Calculated properties

crystal	space group	system	method	remark	result
Mg2Ti3O8	P6_3mc	self-trapped electron polaron	r²SCAN	-	energy gain upon self-trapping 0.52 eV; trap level below the conduction band edge 1.37 eV; distortion energy E_dist 0.85 eV
UIBrF	R3m	-	r2SCAN+rVV10	-	depth of the monolayer conduction band minimum below the vacuum level 3.62 eV; monolayer total magnetic moment 3 μB per formula unit; layer thickness z_max − z_min from atomic coordinates 4.15 angstrom; single-layer strain on separation from the parent crystal 0.0 %; centre-to-centre layer separation in the crystal 7.39 angstrom; minimum interatomic separation between neighbouring layers 4.06 angstrom
HgTe	P3221	Te on Hg's site	r2SCAN+rVV10 with HSE06 band edges	further charges may be stable	zero-phonon line energy E_ZPL for capture of a hole by the defect with charge -2 0.54 eV; reorganization energy for hole capture by the q = -2 defect 0.18 eV; average vibrational quantum for hole capture by a center of charge -2 8 meV; lower bound to the Huang-Rhys S factor for hole capture at a centre in charge state -2 22.1; classical activation barrier to radiationless hole capture at a centre of charge -2 0.18 eV; emission peak energy for radiative hole capture in charge state -2 0.36 eV
In7GaO12	C2/c	O vacancy, site 8f at 0.13 0.37 0.04, in the growth that favours it most	r2SCAN with HSE06 band edges	further charges may be stable	defect formation energy E^f for a mid-gap Fermi level -1.51 eV